Simulation summary

crystal, case, method, remark, "core-level O 1s binding energy (from the vacuum level of the adsorbate-free surface, calibrated to one measured line) [eV]", core-level O 1s binding-energy shift (relative to the substrate's own line) [eV]
clean (-111)-oriented monoclinic HfO2 surface, "surface O atom (bonded to 2 Hf, and to B of the adsorbate; level with the adsorbate-free surface's top heavy atom) beside intact adsorbed BF3, areal coverage of 0.76 per square nanometer", HSE06 ΔSCF on r2SCAN+rVV10 geometries, "its lab check passed, but had no case like this", 536.19, 0.71